Simulation summary

Compound & Symmetry & System & Theory & Remark & net spin magnetisation per cell [μ_B] & Largest single-site spin moment (m$_{max}$) [μ_B] \\
\hline
Mg$_2$SnGeO$_6$ & R3, #146 & neutral point defect $\mathrm{v_{Ge}}$, 40 atoms/cell & DFT-PBEsol & - & 4.001 & 0.462 \\
In$_5$P$_3$As$_2$ & I$\bar{4}$m2, #119 & point defect $\mathrm{Si_{In}}$ (site 2 of 3), doped with 20% silicon & PBE0 & doubtful & 0.333 & 0.084 \\